| Compound | Space group | Case | Method | Remark | WF [eV] |
|---|---|---|---|---|---|
| MoReS3Te | Pm | sheet, 2 layers | vdW-DF2 | doubtful | 4.2 |
| Mg2In7 | P-31m | (10-11) surface, 8.4 Å film | r²SCAN | - | 3.9 |